amorphous indium gallium oxide with an atomic In:Ga ratio of 1:2, In atom (bonded to 6 O at 2.10 to 2.33 Å), undefected host, quenched structure no. 4 / r2SCAN with semicore states (remark: such values missed their lab check, which had only other elements; a learned potential made the glass) / quadrupole coupling C_Q of ¹¹⁵In: -164 MHz
In-Ga-Zn oxide (amorphous, 2:1:1 metal atomic ratio), In atom (bonded to 5 O; 2.99 Å from the defect) at interstitial H (charge -1; as a hydroxyl; nearest metals Zn at 2.6 Å, In at 2.7 Å, In at 3.0 Å, In at 3.1 Å and In at 3.1 Å) / HSE06 on r2SCAN geometries (remark: such values missed their lab check, which had only other elements; a learned potential made the glass; metals trap two of the electrons, and in HSE06 such forms are almost never as stable as charge +1; includes a lasting rearrangement of the glass) / quadrupole coupling C_Q of ¹¹⁵In: 146 MHz
amorphous indium zinc oxide with an atomic In:Zn ratio of 1:2, In atom (bonded to 6 O; 2.70 Å from the defect) at interstitial H (charge -1; as a hydroxyl; nearest metals Zn at 2.5 Å, Zn at 2.5 Å, In at 2.7 Å, In at 2.9 Å and Zn at 3.0 Å) / HSE06 on r2SCAN geometries (remark: such values missed their lab check, which had only other elements; a learned potential made the glass; it may ionize in a larger cell; metals trap two of the electrons, and in HSE06 such forms are almost never as stable as charge +1; includes a lasting rearrangement of the glass) / quadrupole coupling C_Q of ¹¹⁵In: 300 MHz
In-Ga-Zn oxide (amorphous, 10:1:1 metal atomic ratio), In atom (bonded to 5 O; 3.69 Å from the defect) at interstitial H (charge -1; as H on metal; nearest metals Zn at 1.9 Å, Ga at 2.0 Å, In at 2.1 Å, In at 3.1 Å and In at 3.1 Å) / LAK on r2SCAN geometries (remark: such values missed their lab check, which had only other elements; a learned potential made the glass; usually not the lowest form at this charge) / quadrupole coupling C_Q of ¹¹⁵In: 145 MHz
amorphous In-Ga-Zn oxide (In:Ga:Zn = 2:1:2), In atom (bonded to 5 O at 2.04 to 2.20 Å), defect-free, quenched sample 6 / r2SCAN with semicore states (remark: such values missed their lab check, which had only other elements; a learned potential made the glass) / quadrupole coupling C_Q of ¹¹⁵In: 272 MHz
amorphous indium gallium oxide with an atomic In:Ga ratio of 1:1, In atom (bonded to 5 O; 3.84 Å from the defect) at interstitial H (charge -1; as a hydroxyl; nearest metals Ga at 2.4 Å, Ga at 2.6 Å, Ga at 2.6 Å, In at 2.7 Å and In at 3.4 Å) / LAK on r2SCAN geometries (remark: such values missed their lab check, which had only other elements; a learned potential made the glass; metals trap two of the electrons, and in HSE06 such forms are almost never as stable as charge +1; the sign means little, as η is near 1) / quadrupole coupling C_Q of ¹¹⁵In: -285 MHz
amorphous In₂O₃, In atom (bonded to 6 O at 2.12 to 2.28 Å), undefected host, quenched structure no. 7 / r2SCAN with semicore states (remark: such values missed their lab check, which had only other elements; a learned potential made the glass) / quadrupole coupling C_Q of ¹¹⁵In: 210 MHz
In-Ga-Zn oxide (amorphous, 2:1:3 metal atomic ratio), In atom (bonded to 6 O at 2.11 to 2.24 Å), undefected host, quenched structure no. 3 / LAK on r2SCAN geometries (remark: such values missed their lab check, which had only other elements; a learned potential made the glass) / quadrupole coupling C_Q of ¹¹⁵In: -171 MHz
In-Ga-Zn oxide (amorphous, 5:1:6 metal atomic ratio), In atom (bonded to 5 O; 2.89 Å from the defect) at an O vacancy (charge 0; the missing O was bonded to 3 In and 1 Zn; nearest metals Zn at 1.6 Å, In at 2.1 Å, In at 2.3 Å, In at 2.8 Å and In at 2.9 Å) / DFT (r2SCAN) (remark: such values missed their lab check, which had only other elements; a learned potential made the glass) / quadrupole coupling C_Q of ¹¹⁵In: -155 MHz / field-gradient asymmetry η: 0.86
amorphous indium gallium oxide with an atomic In:Ga ratio of 3:1, In atom (bonded to 6 O; 3.14 Å from the defect) at interstitial H (charge -1; as H on metal; nearest metals In at 1.8 Å, In at 1.9 Å, Ga at 2.8 Å, In at 3.1 Å and In at 3.4 Å) / HSE06 on r2SCAN geometries (remark: such values missed their lab check, which had only other elements; a learned potential made the glass; usually not the lowest form at this charge) / quadrupole coupling C_Q of ¹¹⁵In: -128 MHz
amorphous In-Zn oxide (In:Zn = 1:1), In atom (bonded to 6 O at 2.08 to 2.26 Å), defect-free, quenched sample 5 / LAK on r2SCAN geometries (remark: such values missed their lab check, which had only other elements; a learned potential made the glass) / quadrupole coupling C_Q of ¹¹⁵In: -186 MHz
amorphous In-Zn oxide (In:Zn = 5:1), In atom (bonded to 5 O; 3.72 Å from the defect) at interstitial H (charge -1; as a hydroxyl; nearest metals Zn at 2.2 Å, In at 2.3 Å, In at 2.6 Å, In at 2.8 Å and In at 3.4 Å) / HSE06 on r2SCAN geometries (remark: such values missed their lab check, which had only other elements; a learned potential made the glass; it may ionize in a larger cell; metals trap two of the electrons, and in HSE06 such forms are almost never as stable as charge +1) / quadrupole coupling C_Q of ¹¹⁵In: 277 MHz
amorphous indium gallium oxide with an atomic In:Ga ratio of 2:1, In atom (with a share of the trapped electrons; neighbours O at 2.11, 2.12 and 2.15 Å; nearest metal In at 2.75 Å; 1.8 Å from the defect) at an O vacancy (charge 0; the missing O was bonded to 4 In; nearest metals In at 1.8 Å, In at 2.1 Å, In at 2.3 Å, In at 2.7 Å and Ga at 3.7 Å) / DFT (r2SCAN) (remark: such values missed their lab check, which had only other elements; a learned potential made the glass) / quadrupole coupling C_Q of ¹¹⁵In: 217 MHz / field-gradient asymmetry η: 0.36
amorphous In-Ga-Zn oxide (In:Ga:Zn = 4:1:1), In atom (with a share of the trapped electrons; neighbours O at 2.06, 2.21, 2.25 and 2.29 Å; nearest metal In at 2.87 Å; 1.88 Å from the defect) at an O vacancy (charge 0; the missing O was bonded to 3 In and 1 Zn; nearest metals In at 1.9 Å, In at 2.2 Å, Zn at 2.5 Å, In at 2.6 Å and Ga at 3.2 Å) / DFT (r2SCAN) (remark: such values missed their lab check, which had only other elements; a learned potential made the glass) / quadrupole coupling C_Q of ¹¹⁵In: -283 MHz / field-gradient asymmetry η: 0.45
amorphous indium zinc oxide with an atomic In:Zn ratio of 2:1, In atom (bonded to 6 O at 2.10 to 2.64 Å), undefected host, quenched structure no. 4 / r2SCAN with semicore states (remark: such values missed their lab check, which had only other elements; a learned potential made the glass) / quadrupole coupling C_Q of ¹¹⁵In: 150 MHz
amorphous In-Ga-Zn oxide (In:Ga:Zn = 1:4:1), In atom (bonded to 5 O; to 4 O without the defect; 2.12 Å from the defect) at an O vacancy (charge +2; the missing O was bonded to 1 In and 2 Ga; nearest metals Ga at 2.1 Å, In at 2.1 Å, Ga at 2.6 Å, Ga at 3.0 Å and In at 3.5 Å) / LAK on r2SCAN geometries (remark: such values missed their lab check, which had only other elements; a learned potential made the glass) / quadrupole coupling C_Q of ¹¹⁵In: 108 MHz